Simulation summary

| Formula | Space group | Method | Electronic permittivity by r2SCAN | experiment |
|---|---|---|---|---|
| CdSiN2 | Pmc21 | r²SCAN | 5.49 | - |
| MgZnSe2 | Pmn21 | r²SCAN | 5.20 | - |
| TlIn3Al8P12 | P1 | r²SCAN | 8.34 | - |
| alpha-KHF2 | I4/mcm | r²SCAN | 1.90 | - |
| B4C | Cm | r²SCAN | 6.78 | - |
| TlAgTe | Pnma | r²SCAN | 15.29 | - |
| orthorhombic CdK2O2 | Pbcn | r²SCAN | 3.34 | - |
| triclinic Al8In3AsP12 | P1 | r²SCAN | 9.60 | - |
| monoclinic sodium silicide | C2/c | r²SCAN | 7.69 | - |
| monoclinic rubidium trifluoromethoxide | P21/c | r²SCAN | 1.98 | - |
| monoclinic ZrIn2Se3 | P21/m | r²SCAN | 14.26 | - |
| rhombohedral AlCdSbTe | R3m | r²SCAN | 8.96 | - |
| cubic beryllium oxide | Pm-3n | r²SCAN | 2.61 | BeO (P63mc): electronic permittivity = 2.95 (square of refractive index) |
| orthorhombic Tl2Li2GeTe4 | Fmm2 | r²SCAN | 10.02 | - |
| orthorhombic AlGaMg28Cu2O32 | Cmmm | r²SCAN | 3.27 | - |
| monoclinic SrAs2O4 | C2/m | r²SCAN | 3.53 | - |